Q: What does r2SCAN+rVV10 give for a C atom (bonded to 2 H, O and C; one of 3 alike) of intact adsorbed Al(OEt)3 on low-cristobalite SiO$_2$ (101) facet terminated by single silanols at 4.9/nm² (adsorbate coverage of 0.61 per nm²)?
A: The d_C-H is 1.10 angstrom, the d_C-O is 1.40 angstrom, the bonded C–C distance is 1.52 angstrom and the vertical offset Δz from the highest non-H atom of the pre-adsorption surface is 3.5 angstrom.

Task: estimate the r2SCAN+rVV10 result for a C atom (in C12H33N4Zr; bonded to 3 H and C; one of 4 alike) of reacted Zr(NEtMe)4 (turned into C12H33N4Zr (with H from the slab, on Ga and O)) on OH-terminated amorphous InGaZnO$_4$ (6.9 OH nm⁻²) (adsorbate coverage of 0.43 per nm²) (remark: one small patch, and a learned potential made the glass; the surface is metastable, as it has a lower form; other products may be lower).
Answer: d_C-H 1.09 angstrom, bonded C–C distance 1.53 angstrom and vertical offset Δz from the highest non-H atom of the pre-adsorption surface 4.6 angstrom

Q: What does r2SCAN+rVV10 give for a C atom (bonded to 3 H and C; one of 2 alike) of intact adsorbed acetone on clean monoclinic HfO$_2$($\bar{1}$11) surface (adsorbate coverage of 0.76 per nm²) (remark: a bond of the surface opens)?
A: The d_C-H is 1.09 angstrom, the bonded C–C distance is 1.52 angstrom and the vertical offset Δz from the highest non-H atom of the pre-adsorption surface is 2.2 angstrom.

Q: What does r2SCAN+rVV10 give for a C atom (in C2H5Al; bonded to 2 H, C and Al) of reacted AlEt3 (split into C2H5Al (on Ga and N) and 2 × C2H5 (on Ga)) on clean GaN(10$\bar{1}$0) (adsorbate coverage of 1.01 per nm²) (remark: other products may be lower)?
A: The d_C-H is 1.09 angstrom, the bonded C–C distance is 1.54 angstrom, the d_C-Al is 1.95 angstrom and the vertical offset Δz from the highest non-H atom of the pre-adsorption surface is 3.0 angstrom.

Task: estimate the r2SCAN+rVV10 result for a C atom (in C2H6In; bonded to 3 H and In; one of 2 alike) of the adsorbed product of the step InMe3 → InMe2* + Me* on adsorbate-free Pt (111) facet (adsorbate coverage of 0.94 per nm²) (remark: the program warned about the relaxation's electronic state; the product may have lower forms).
Answer: d_C-H 1.09 angstrom, d_C-In 2.18 angstrom and vertical offset Δz from the highest non-H atom of the pre-adsorption surface 3.4 angstrom

Q: What does r2SCAN+rVV10 give for a C atom (bonded to H, 2 C and Ru, and to Ru of the surface) of intact adsorbed RuCp2 on bare Ru(0001) (coverage 0.99 per nm²) (remark: partly dissociated, with a bond stretched by over 18%)?
A: The d_C-H is 1.13 angstrom, the bonded C–C distance is 1.49 angstrom, the d_C-Ru is 2.40 angstrom, the distance from adsorbate C to the bonded surface Ru atom is 2.14 angstrom and the vertical offset Δz from the highest non-H atom of the pre-adsorption surface is 2.1 angstrom.

Q: What does r2SCAN+rVV10 give for a C atom (in C2H5; bonded to 2 H and C, and to Si of the surface) of reacted AlEt3 (split into C4H11AlO (with OH from the slab, with no bond to the surface) and C2H5 (on Si)) on dimerized (100) face of Si$_{0.5}$Ge$_{0.5}$, each dimer carrying OH on its silicon atom and H on its germanium atom, with the OH groups zigzagging from side to side along the row (adsorbate coverage of 0.82 per nm²) (remark: one random arrangement of the alloy; other products may be lower)?
A: The d_C-H is 1.10 angstrom, the bonded C–C distance is 1.53 angstrom, the distance from adsorbate C to the bonded surface Si atom is 1.91 angstrom and the vertical offset Δz from the highest non-H atom of the pre-adsorption surface is 0.3 angstrom.

Q: What does r2SCAN+rVV10 give for a C atom (in C2H5; bonded to 2 H and C, and to O of the surface) of reacted AlEt3 (split into C4H10Al (on Cu and O) and C2H5O (with O from the slab, with no bond to the surface)) on bare Cu2O(111) (coverage 0.81 per nm²) (remark: another termination may be more stable; the surface is metastable, as it has a lower form; other products may be lower)?
A: The d_C-H is 1.10 angstrom, the bonded C–C distance is 1.51 angstrom, the distance from adsorbate C to the bonded surface O atom is 1.44 angstrom and the vertical offset Δz from the highest non-H atom of the pre-adsorption surface is 2.2 angstrom.